DFT-LDA gives cubic SrAg in Pm-3m (in the SrMg lattice) a density of states within about 0.2 eV of the Fermi energy of 0.894 states/eV per atom and a mean magnitude of the group velocity on the Fermi surface of 5.520 10⁵ m/s.
r2SCAN+SOC gives rhombohedral Lu2AsBi in R-3m (-1.2% isotropic strain within the (0001) plane) a density of states within about 0.2 eV of the Fermi energy of 0.168 states/eV per atom, a mean magnitude of the group velocity on the Fermi surface of 6.937 10⁵ m/s, a total energy per atom referenced to zero strain of 3.034 meV/atom and a mean biaxial stress (tension positive) of -1.563 GPa.
HSE06 hybrid DFT predicts that HfInS2 in R-3m has a density of states within about 0.2 eV of the Fermi energy of 0.327 states/eV per atom and a mean magnitude of the group velocity on the Fermi surface of 7.205 10⁵ m/s.
AM05 predicts that tetragonal Mo3B2 in P4/mbm has a density of states within about 0.2 eV of the Fermi energy of 0.482 states/eV per atom.
DFT (PBEsol) predicts that Ni5Al3 in Cmmm has a density of states within about 0.2 eV of the Fermi energy of 0.416 states/eV per atom.
r2SCAN+SOC predicts that monoclinic VMoSi3Ge in Cm has a density of states within about 0.2 eV of the Fermi energy of 0.339 states/eV per atom.
HSE06 hybrid DFT gives tetragonal Al2NP in P-4m2 (ε_[100] = -2.4%, uniaxial) (remark: doubtful: the average over energy may be far from the value at the Fermi level itself, and can even change the other way) a density of states within about 0.2 eV of the Fermi energy of 0.059 states/eV per atom.
r2SCAN meta-GGA predicts that hexagonal ZrN in P-62m has a density of states within about 0.2 eV of the Fermi energy of 0.659 states/eV per atom.
LDA+SOC predicts that hexagonal IrZn2Ge in P6_3/mmc has a density of states within about 0.2 eV of the Fermi energy of 0.215 states/eV per atom.
TPSS predicts that tetragonal Ti4WCu3 in P4/mmm (in the Ti4WZn3 lattice) has a density of states within about 0.2 eV of the Fermi energy of 0.917 states/eV per atom, a spin polarization P close to the Fermi level of -1.86 % and a largest single-site spin moment (m_max) of 0.707 μB.
rSCAN predicts that tetragonal BaCu2As2 in P4/mmm has a density of states within about 0.2 eV of the Fermi energy of 0.384 states/eV per atom.
PBEsol+SOC gives orthorhombic ScTiAg2 in Pmma a density of states within about 0.2 eV of the Fermi energy of 1.119 states/eV per atom, a largest single-site spin moment (m_max) of 0.613 μB and a largest orbital moment magnitude on any atom of 0.009 μB.
r2SCAN meta-GGA predicts that SnGe in P-3m1 (+1.6% biaxial strain in the (0001) plane, other dimensions held) has a density of states within about 0.2 eV of the Fermi energy of 0.175 states/eV per atom, a mean magnitude of the group velocity on the Fermi surface of 4.200 10⁵ m/s, a total energy per atom referenced to zero strain of 4.740 meV/atom and a mean biaxial stress (tension positive) of 1.734 GPa.
r2SCAN+D3(BJ)-ATM gives tetragonal TiZrSn2P2 in P4mm a density of states within about 0.2 eV of the Fermi energy of 0.469 states/eV per atom.
optB88-vdW gives tetragonal ScPt5P in P4/mmm a density of states within about 0.2 eV of the Fermi energy of 0.245 states/eV per atom.
rMS-RPBEl gives tetragonal Mg3ZnIn2 in P4/mmm a density of states within about 0.2 eV of the Fermi energy of 0.397 states/eV per atom.